DFT results

With PBEsol on HSE06 geometries, we obtain for the Si_La–V_O pair in hexagonal La2O3 (charge +2, spin 1/2, on the O site with 6 La at a mean 2.73 Å, about Cs symmetry, nucleus: La with 6 O at 2.32 to 2.70 Å, 4.14 Å from the atom with the most spin, mean of 2 alike) a spin density integrated over the atom's Voronoi cell of 0.103 electrons.
Calculations on the Cl_C–Ti_Si pair in 4H-SiC (4H polytype, charge 0, spin 1/2, on the quasi-cubic site of C and the quasi-cubic site of Si, about Cs symmetry, nucleus: C with 3 Si at 1.84 to 1.87 Å and 1 Ti at 1.96 Å, 1.96 Å from the atom with the most spin) with r2SCAN on HSE06 geometries (remark: the ground state is unsure) yield a spin density integrated over the atom's Voronoi cell of -0.013 electrons.
With r2SCAN on HSE06 geometries, we obtain for the Al_Si–Si_N pair in β-Si3N4 [P6_3/m] (charge +1, spin 1/2, on the N site with 3 Si at a mean 1.73 Å, about C1 symmetry, nucleus: N with 2 Si at 1.70 to 1.71 Å and 1 Al at 1.78 Å, 2.94 Å from the atom with the most spin) (remark: this charge is never the stable one) a spin density integrated over the atom's Voronoi cell of 0.085 electrons.
Calculations on the Ca_Ga–Sc_Ga pair in wurtzite GaN [P6_3mc] (charge 0, spin 1/2, about C1 symmetry, nucleus: Sc with 4 N at 2.01 to 2.08 Å, part of the defect, 4.9 Å from the atom with the most spin) with HSE06 yield a spin density integrated over the atom's Voronoi cell of 0.000 electrons.
Calculations on the Au_Si–S_Si pair in diamond cubic Si [Fd-3m] (charge 0, spin 1/2, about Cs symmetry, nucleus: Si with 3 Si at 2.32 to 2.36 Å and 1 Au at 2.38 Å, 2.38 Å from the atom with the most spin, mean of 2 alike) with HSE06 yield a spin density integrated over the atom's Voronoi cell of 0.187 electrons, a l = 0 projected spin population in the atom's PAW sphere of 0.013 electrons, a PAW-sphere p spin population of the atom of 0.068 electrons and a d-orbital spin population in the atom's PAW sphere of 0.001 electrons.
Calculations on the Mg_In–P_In pair in ZB InP (charge 0, spin 1/2, about C1 symmetry, nucleus: P with 1 P at 2.27 Å and 3 In at 2.61 to 2.68 Å, 4.0 Å from the atom with the most spin) with HSE06 yield a spin density integrated over the atom's Voronoi cell of 0.062 electrons, a l = 0 projected spin population in the atom's PAW sphere of 0.004 electrons, a PAW-sphere p spin population of the atom of 0.023 electrons and a d-orbital spin population in the atom's PAW sphere of 0.002 electrons.
Calculations on the Ga_As–Si_As pair in ZB GaAs (charge +1, spin 1, about Cs symmetry, nucleus: Ga with 3 Ga at 2.55 to 2.59 Å, part of the defect and with the most spin) with HSE06 (remark: the ground state is unsure) yield a spin density integrated over the atom's Voronoi cell of 0.534 electrons, a l = 0 projected spin population in the atom's PAW sphere of -0.008 electrons, a PAW-sphere p spin population of the atom of 0.438 electrons and a d-orbital spin population in the atom's PAW sphere of 0.017 electrons.
Calculations on F on O's site next to Ti on Hf's site in HfO2 [Pca21] (charge -1, spin 1, on the O site with 3 Hf at a mean 2.10 Å, about C1 symmetry, nucleus: Ti with 6 O at 2.16 to 2.39 Å and 1 F at 2.20 Å, part of the defect and with the most spin) with DD-PBE0 on HSE06 geometries (remark: the electron may be partly the host's own) yield a spin density integrated over the atom's Voronoi cell of 1.659 electrons.
With HSE06, we obtain for W_C in cubic diamond (C) (charge +1, spin 1/2, about D2d symmetry, nucleus: W with 12 C at 1.86 to 2.60 Å, part of the defect and with the most spin) a spin density integrated over the atom's Voronoi cell of 0.697 electrons, a l = 0 projected spin population in the atom's PAW sphere of 0.073 electrons, a d-orbital spin population in the atom's PAW sphere of 0.700 electrons and a f-orbital spin population in the atom's PAW sphere of -0.001 electrons.
With HSE06, we obtain for the Ge_Al–Hf_Al pair in corundum (Al2O3) (charge +1, spin 1/2, about C3 symmetry, nucleus: Hf with 6 O at 2.03 to 2.06 Å, part of the defect, 2.78 Å from the atom with the most spin) (remark: this charge is never the stable one) a spin density integrated over the atom's Voronoi cell of 0.022 electrons and a d-orbital spin population in the atom's PAW sphere of 0.014 electrons.
Calculations on Al on Si's site next to Ti on Hf's site in HfSiO4 [I41/amd] (charge +1, spin 1, about C1 symmetry, nucleus: Si with 4 O at 1.60 to 1.65 Å, 3.47 Å from the atom with the most spin) with HSE06 yield a spin density integrated over the atom's Voronoi cell of -0.004 electrons, a l = 0 projected spin population in the atom's PAW sphere of -0.002 electrons, a PAW-sphere p spin population of the atom of -0.003 electrons and a d-orbital spin population in the atom's PAW sphere of 0.001 electrons.
Calculations on Ir_Ti in rutile (TiO2) (charge 0, spin 1/2, about C2h symmetry, nucleus: Ti with 6 O at 1.92 to 1.99 Å, 3.59 Å from the atom with the most spin, mean of 4 alike) with HSE06 yield a spin density integrated over the atom's Voronoi cell of 0.004 electrons and a d-orbital spin population in the atom's PAW sphere of 0.003 electrons.